Simulation summary

interstitial F at the Σ3 (112)[1-10] symmetric tilt grain boundary in NiAl with the CsCl structure, solute coverage of one atom per 0.80 nm² | PBEsol (remark: not checked against measurements) | energy of the solute at its most stable segregation site minus that at an interstitial site in bulk NiAl -0.80 eV